* MoO2F2* → MoOF2* + O* on Mo(110) precovered with 14.3 Al/nm², 1.12 nm² of surface per periodic cell: RPBE//rev-vdW-DF2 (remark: the clean surface was searched harder than the layer) TS energy shift, covered minus clean surface, gas-referenced 0.87 eV
* HfO2 in Pca21, Ta on Hf's site, charge -1, spin 1, about C1 symmetry, nucleus: O with 2 Hf at 2.01 to 2.07 Å and 1 Ta at 2.18 Å, 2.18 Å from the atom with the most spin: r2SCAN on HSE06 geometries (remark: the electron may be partly the host's own) ¹⁷O NQCC 1.80 MHz, local spin population from Voronoi analysis 0.068 electrons